Computed values

* V₃MgO₈ in P2₁/c, #14: r2SCAN+U bulk modulus 104 GPa
* Ga₆CrTi₁₁ in P6̄2m, #189: r2SCAN bulk modulus 114 GPa
* Ga₅NiCo₄ in P4/m, #83: r2SCAN bulk modulus 178 GPa
* ZnCo₂Fe₂Nb₂Ti in P4̄m2, #115: r2SCAN bulk modulus 168 GPa
* BiSb in Pnma: r2SCAN+D4 bulk modulus 25 GPa
* MoFe₂O₆ in Cc, #9: r2SCAN+U bulk modulus 110 GPa
* Zn2MoTc2N6 in Cm: r2SCAN bulk modulus 224 GPa
* Zn₃Si₇P₆ in P4̄2m, #111: LAK bulk modulus 92 GPa